DFT results

With DFT (r2SCAN), we obtain for BaCaAsH [P6_3mc, hexagonal] (on the lattice of BaCaPH) a shear modulus (Hill average) of 17.60 GPa, a Young's modulus (Hill average) of 46.03 GPa, an elastic constant C11 of 72.11 GPa, an elastic constant C12 of 33.48 GPa and an elastic constant C13 of 32.48 GPa. With rVV10, we obtain for C6Cl8O4 [P-1, triclinic] a shear modulus (Hill average) of 5.92 GPa, a Young's modulus (Hill average) of 15.12 GPa and a Poisson's ratio (Hill average) of 0.277. With PET-OMat-S (machine-learned potential), we obtain for Cr2InC [P6_3/mmc, hexagonal] a shear modulus (Hill average) of 70.16 GPa, a Young's modulus (Hill average) of 174.2 GPa, an elastic constant C11 of 195.7 GPa, an elastic constant C12 of 51.02 GPa, an elastic constant C13 of 78.05 GPa and an elastic constant C33 of 208.5 GPa. With PET-OMat-S (machine-learned potential), we obtain for TaNb5N6 [Amm2, orthorhombic] a shear modulus (Hill average) of 214.3 GPa, a Young's modulus (Hill average) of 526.0 GPa, a Poisson's ratio (Hill average) of 0.227, a longitudinal speed of sound in a polycrystal of 8.164 km/s, a transverse speed of sound in a polycrystal of 4.851 km/s and an elastic Debye temperature of 717.3 K. With DFT (LDA), we obtain for Cs2NaBi [P6_3/mmc, hexagonal] a shear modulus (Hill average) of 8.88 GPa, a Young's modulus (Hill average) of 22.51 GPa, an elastic constant C11 of 28.11 GPa, an elastic constant C12 of 10.54 GPa, an elastic constant C13 of 10.09 GPa and an elastic constant C33 of 27.76 GPa. Calculations on AgCuZnSiTe4 [I-4] with AM05 yield a shear modulus (Hill average) of 18.99 GPa, a Young's modulus (Hill average) of 50.56 GPa, an elastic constant C11 of 67.42 GPa, an elastic constant C12 of 41.93 GPa, an elastic constant C13 of 41.84 GPa and an elastic constant C33 of 64.35 GPa. With PET-OMat-S (machine-learned potential), we obtain for Li2Lu2Pd2SnSi [R3m, rhombohedral] a shear modulus (Hill average) of 42.23 GPa, a Young's modulus (Hill average) of 110.0 GPa, an elastic constant C11 of 162.0 GPa, an elastic constant C12 of 66.50 GPa, an elastic constant C13 of 49.07 GPa and an elastic constant C33 of 182.9 GPa. With PET-MAD-S 1.6 (machine-learned potential), we obtain for Cd4Be3S6Se [R3m, rhombohedral] a shear modulus (Hill average) of 22.93 GPa, a Young's modulus (Hill average) of 61.66 GPa, an elastic constant C11 of 91.35 GPa, an elastic constant C12 of 46.18 GPa, an elastic constant C13 of 45.09 GPa and an elastic constant C33 of 153.5 GPa.